First-principles data

gas-phase reaction SbH2(OMe) → SbH2 + OMe
functional: a collision-limit estimate on r2SCAN-D4//PBE0-D3(BJ)
remark: not checked against measurements
log10 of the upper limit to the high-pressure-limit rate constant (s⁻¹) at 200 °C: -9.1
log10 of the upper limit to the high-pressure-limit rate constant (s⁻¹) at 300 °C: -4.4
log10 of the upper limit to the high-pressure-limit rate constant (s⁻¹) at 400 °C: -1.1

the gas-phase reaction AlCl2(StBu) → AlCl2 + StBu
functional: a collision-limit estimate on r2SCAN-D4//PBE0-D3(BJ)
remark: not checked against measurements
log10 of the upper limit to the high-pressure-limit rate constant (s⁻¹) at 200 °C: -19.9
log10 of the upper limit to the high-pressure-limit rate constant (s⁻¹) at 300 °C: -13.0
log10 of the upper limit to the high-pressure-limit rate constant (s⁻¹) at 400 °C: -8.2

gas-phase reaction Mo(CO)5(NCMe) → Mo(CO)5 + MeCN, NCMe: acetonitrile
functional: a collision-limit estimate on PBE0-D3(BJ)
remark: not checked against measurements
log10 of the upper limit to the high-pressure-limit rate constant (s⁻¹) at 200 °C: 4.1
log10 of the upper limit to the high-pressure-limit rate constant (s⁻¹) at 300 °C: 6.5
log10 of the upper limit to the high-pressure-limit rate constant (s⁻¹) at 400 °C: 8.3

gas-phase reaction BMe(OH)2 → B(OH)2 + Me
functional: a collision-limit estimate on ωB97M-V//PBE0-D3(BJ)
remark: not checked against measurements
log10 of the upper limit to the high-pressure-limit rate constant (s⁻¹) at 200 °C: -31.4
log10 of the upper limit to the high-pressure-limit rate constant (s⁻¹) at 300 °C: -22.7
log10 of the upper limit to the high-pressure-limit rate constant (s⁻¹) at 400 °C: -16.7

gas-phase reaction Fe(CO)4(PMe3) → Fe(CO)3(PMe3) + CO
functional: a collision-limit estimate on CCSD(T)//PBE0-D3(BJ)
remark: not checked against measurements; a ground state's spin is unsure; the program warned about an electronic state
log10 of the upper limit to the high-pressure-limit rate constant (s⁻¹) at 200 °C: -1.4
log10 of the upper limit to the high-pressure-limit rate constant (s⁻¹) at 300 °C: 2.4
log10 of the upper limit to the high-pressure-limit rate constant (s⁻¹) at 400 °C: 5.0

gas-phase reaction GeMe3(NHMe) → GeMe3 + NHMe
functional: a collision-limit estimate on CCSD(T)//PBE0-D3(BJ)
remark: not checked against measurements
log10 of the upper limit to the high-pressure-limit rate constant (s⁻¹) at 200 °C: -19.4
log10 of the upper limit to the high-pressure-limit rate constant (s⁻¹) at 300 °C: -12.8
log10 of the upper limit to the high-pressure-limit rate constant (s⁻¹) at 400 °C: -8.1

gas-phase reaction RuCpEt(CO)2 → RuEt(CO)2 + Cp
functional: a collision-limit estimate on PBE0-D3(BJ)
remark: not checked against measurements
log10 of the upper limit to the high-pressure-limit rate constant (s⁻¹) at 200 °C: -18.9
log10 of the upper limit to the high-pressure-limit rate constant (s⁻¹) at 300 °C: -12.0
log10 of the upper limit to the high-pressure-limit rate constant (s⁻¹) at 400 °C: -7.2

gas-phase reaction PH2Ph → PH2 + Ph
functional: a collision-limit estimate on ωB97M-V//PBE0-D3(BJ)
remark: not checked against measurements; a structure keeps a stray imaginary mode
log10 of the upper limit to the high-pressure-limit rate constant (s⁻¹) at 200 °C: -20.5
log10 of the upper limit to the high-pressure-limit rate constant (s⁻¹) at 300 °C: -13.8
log10 of the upper limit to the high-pressure-limit rate constant (s⁻¹) at 400 °C: -9.0

gas-phase reaction AlHBr2 → AlHBr + Br
functional: a collision-limit estimate on PBE0-D3(BJ)
remark: not checked against measurements
log10 of the upper limit to the high-pressure-limit rate constant (s⁻¹) at 200 °C: -28.4
log10 of the upper limit to the high-pressure-limit rate constant (s⁻¹) at 300 °C: -20.6
log10 of the upper limit to the high-pressure-limit rate constant (s⁻¹) at 400 °C: -15.0

gas-phase reaction Mo(CO)5(PMe3) → Mo(CO)5 + PMe3
functional: a collision-limit estimate on ωB97M(2)//PBE0-D3(BJ)
remark: not checked against measurements
log10 of the upper limit to the high-pressure-limit rate constant (s⁻¹) at 200 °C: -4.5
log10 of the upper limit to the high-pressure-limit rate constant (s⁻¹) at 300 °C: -0.5
log10 of the upper limit to the high-pressure-limit rate constant (s⁻¹) at 400 °C: 2.2

gas-phase reaction InMe2(OiPr) → InMe2 + OiPr
functional: a collision-limit estimate on ωB97M-V//PBE0-D3(BJ)
remark: not checked against measurements
log10 of the upper limit to the high-pressure-limit rate constant (s⁻¹) at 200 °C: -18.1
log10 of the upper limit to the high-pressure-limit rate constant (s⁻¹) at 300 °C: -11.5
log10 of the upper limit to the high-pressure-limit rate constant (s⁻¹) at 400 °C: -6.9

the gas-phase reaction GaCl(OiPr)2 → GaCl(OiPr) + OiPr
functional: a collision-limit estimate on ωB97M(2)//PBE0-D3(BJ)
remark: not checked against measurements
log10 of the upper limit to the high-pressure-limit rate constant (s⁻¹) at 200 °C: -21.9
log10 of the upper limit to the high-pressure-limit rate constant (s⁻¹) at 300 °C: -14.5
log10 of the upper limit to the high-pressure-limit rate constant (s⁻¹) at 400 °C: -9.4

the gas-phase reaction Bi(NMe2) → Bi + NMe2
functional: a collision-limit estimate on CCSD(T)//PBE0-D3(BJ)
remark: not checked against measurements; a ground state's spin is unsure
log10 of the upper limit to the high-pressure-limit rate constant (s⁻¹) at 200 °C: 0.4
log10 of the upper limit to the high-pressure-limit rate constant (s⁻¹) at 300 °C: 3.1
log10 of the upper limit to the high-pressure-limit rate constant (s⁻¹) at 400 °C: 4.9

gas-phase reaction BiCl2(NEtMe) → BiCl2 + NEtMe
functional: a collision-limit estimate on CCSD(T)//PBE0-D3(BJ)
remark: not checked against measurements
log10 of the upper limit to the high-pressure-limit rate constant (s⁻¹) at 200 °C: -1.9
log10 of the upper limit to the high-pressure-limit rate constant (s⁻¹) at 300 °C: 1.8
log10 of the upper limit to the high-pressure-limit rate constant (s⁻¹) at 400 °C: 4.5

the gas-phase reaction AsF → As + F
functional: a collision-limit estimate on CCSD(T)//PBE0-D3(BJ)
remark: not checked against measurements
log10 of the upper limit to the high-pressure-limit rate constant (s⁻¹) at 200 °C: -28.2
log10 of the upper limit to the high-pressure-limit rate constant (s⁻¹) at 300 °C: -20.6
log10 of the upper limit to the high-pressure-limit rate constant (s⁻¹) at 400 °C: -15.3

gas-phase reaction Si(OMe)3(OPh) → Si(OMe)3 + OPh
functional: a collision-limit estimate on PBE0-D3(BJ)
remark: not checked against measurements
log10 of the upper limit to the high-pressure-limit rate constant (s⁻¹) at 200 °C: -27.0
log10 of the upper limit to the high-pressure-limit rate constant (s⁻¹) at 300 °C: -18.8
log10 of the upper limit to the high-pressure-limit rate constant (s⁻¹) at 400 °C: -13.0

gas-phase reaction ZnF(OH) → ZnF + OH
functional: a collision-limit estimate on ωB97M-V//PBE0-D3(BJ)
remark: not checked against measurements
log10 of the upper limit to the high-pressure-limit rate constant (s⁻¹) at 200 °C: -27.1
log10 of the upper limit to the high-pressure-limit rate constant (s⁻¹) at 300 °C: -19.4
log10 of the upper limit to the high-pressure-limit rate constant (s⁻¹) at 400 °C: -13.9

gas-phase reaction InCl2(OMe) → InCl2 + OMe
functional: a collision-limit estimate on PBE0-D3(BJ)
remark: not checked against measurements
log10 of the upper limit to the high-pressure-limit rate constant (s⁻¹) at 200 °C: -10.2
log10 of the upper limit to the high-pressure-limit rate constant (s⁻¹) at 300 °C: -5.2
log10 of the upper limit to the high-pressure-limit rate constant (s⁻¹) at 400 °C: -1.7

gas-phase reaction Mo(NEt2)6 → Mo(NEt2)5 + NEt2
functional: a collision-limit estimate on ωB97M(2)//PBE0-D3(BJ)
remark: not checked against measurements; a species has a lower, rearranged form
log10 of the upper limit to the high-pressure-limit rate constant (s⁻¹) at 200 °C: 6.1
log10 of the upper limit to the high-pressure-limit rate constant (s⁻¹) at 300 °C: 8.9
log10 of the upper limit to the high-pressure-limit rate constant (s⁻¹) at 400 °C: 10.9

the gas-phase reaction Ir(allyl)(cod) → Ir(cod) + allyl, cod: 1,5-cyclooctadiene
functional: a collision-limit estimate on PBE0-D3(BJ)
remark: not checked against measurements
log10 of the upper limit to the high-pressure-limit rate constant (s⁻¹) at 200 °C: -21.0
log10 of the upper limit to the high-pressure-limit rate constant (s⁻¹) at 300 °C: -13.8
log10 of the upper limit to the high-pressure-limit rate constant (s⁻¹) at 400 °C: -8.8

gas-phase reaction InH2Cl → InH2 + Cl
functional: a collision-limit estimate on r2SCAN-D4//PBE0-D3(BJ)
remark: not checked against measurements
log10 of the upper limit to the high-pressure-limit rate constant (s⁻¹) at 200 °C: -28.8
log10 of the upper limit to the high-pressure-limit rate constant (s⁻¹) at 300 °C: -21.0
log10 of the upper limit to the high-pressure-limit rate constant (s⁻¹) at 400 °C: -15.5

gas-phase reaction Ta(nPr)F4 → TaF4 + nPr
functional: a collision-limit estimate on r2SCAN-D4//PBE0-D3(BJ)
remark: not checked against measurements
log10 of the upper limit to the high-pressure-limit rate constant (s⁻¹) at 200 °C: -9.4
log10 of the upper limit to the high-pressure-limit rate constant (s⁻¹) at 300 °C: -4.3
log10 of the upper limit to the high-pressure-limit rate constant (s⁻¹) at 400 °C: -0.8

gas-phase reaction SbCl3(PMe3) → SbCl3 + PMe3
functional: a collision-limit estimate on CCSD(T)//PBE0-D3(BJ)
remark: not checked against measurements
log10 of the upper limit to the high-pressure-limit rate constant (s⁻¹) at 200 °C: 12.7

gas-phase reaction WO2F2 → WOF2 + O
functional: a collision-limit estimate on CCSD(T)//PBE0-D3(BJ)
remark: not checked against measurements
log10 of the upper limit to the high-pressure-limit rate constant (s⁻¹) at 200 °C: -57.1
log10 of the upper limit to the high-pressure-limit rate constant (s⁻¹) at 300 °C: -44.1
log10 of the upper limit to the high-pressure-limit rate constant (s⁻¹) at 400 °C: -34.9

the gas-phase reaction Fe(CO)4(NMe3) → Fe(CO)4 + NMe3
functional: a collision-limit estimate on r2SCAN-D4//PBE0-D3(BJ)
remark: not checked against measurements; a ground state's spin is unsure
log10 of the upper limit to the high-pressure-limit rate constant (s⁻¹) at 200 °C: 7.2
log10 of the upper limit to the high-pressure-limit rate constant (s⁻¹) at 300 °C: 9.5
log10 of the upper limit to the high-pressure-limit rate constant (s⁻¹) at 400 °C: 11.2

gas-phase reaction MoCl(NMe2)4 → Mo(NMe2)4 + Cl
functional: a collision-limit estimate on r2SCAN-D4//PBE0-D3(BJ)
remark: not checked against measurements; the functionals disagree widely
log10 of the upper limit to the high-pressure-limit rate constant (s⁻¹) at 200 °C: -20.1
log10 of the upper limit to the high-pressure-limit rate constant (s⁻¹) at 300 °C: -13.9
log10 of the upper limit to the high-pressure-limit rate constant (s⁻¹) at 400 °C: -9.6

gas-phase reaction SbMe2(SiH3) → SbMe2 + SiH3
functional: a collision-limit estimate on ωB97M-V//PBE0-D3(BJ)
remark: not checked against measurements
log10 of the upper limit to the high-pressure-limit rate constant (s⁻¹) at 200 °C: -8.8
log10 of the upper limit to the high-pressure-limit rate constant (s⁻¹) at 300 °C: -4.2
log10 of the upper limit to the high-pressure-limit rate constant (s⁻¹) at 400 °C: -0.9

gas-phase reaction GaCl3(thf) → GaCl3 + THF, thf: tetrahydrofuran
functional: a collision-limit estimate on ωB97M(2)//PBE0-D3(BJ)
remark: not checked against measurements
log10 of the upper limit to the high-pressure-limit rate constant (s⁻¹) at 200 °C: 5.0
log10 of the upper limit to the high-pressure-limit rate constant (s⁻¹) at 300 °C: 7.3
log10 of the upper limit to the high-pressure-limit rate constant (s⁻¹) at 400 °C: 8.9

gas-phase reaction Si(CH2tBu)F3 → SiF3 + CH2tBu
functional: a collision-limit estimate on CCSD(T)//PBE0-D3(BJ)
remark: not checked against measurements
log10 of the upper limit to the high-pressure-limit rate constant (s⁻¹) at 200 °C: -25.5
log10 of the upper limit to the high-pressure-limit rate constant (s⁻¹) at 300 °C: -17.6
log10 of the upper limit to the high-pressure-limit rate constant (s⁻¹) at 400 °C: -12.0

gas-phase reaction Ir(EtCp)(chd) → Ir(EtCp) + chd, chd: 1,3-cyclohexadiene
functional: a collision-limit estimate on r2SCAN-D4//PBE0-D3(BJ)
remark: not checked against measurements
log10 of the upper limit to the high-pressure-limit rate constant (s⁻¹) at 200 °C: -28.0
log10 of the upper limit to the high-pressure-limit rate constant (s⁻¹) at 300 °C: -19.3
log10 of the upper limit to the high-pressure-limit rate constant (s⁻¹) at 400 °C: -13.2

the gas-phase reaction GaMeF2 → GaF2 + Me
functional: a collision-limit estimate on CCSD(T)//PBE0-D3(BJ)
remark: not checked against measurements
log10 of the upper limit to the high-pressure-limit rate constant (s⁻¹) at 200 °C: -18.8
log10 of the upper limit to the high-pressure-limit rate constant (s⁻¹) at 300 °C: -12.4
log10 of the upper limit to the high-pressure-limit rate constant (s⁻¹) at 400 °C: -7.9

the gas-phase reaction FeF → Fe + F
functional: a collision-limit estimate on ωB97M(2)//PBE0-D3(BJ)
remark: not checked against measurements; a ground state's spin is unsure
log10 of the upper limit to the high-pressure-limit rate constant (s⁻¹) at 200 °C: -35.3
log10 of the upper limit to the high-pressure-limit rate constant (s⁻¹) at 300 °C: -26.5
log10 of the upper limit to the high-pressure-limit rate constant (s⁻¹) at 400 °C: -20.3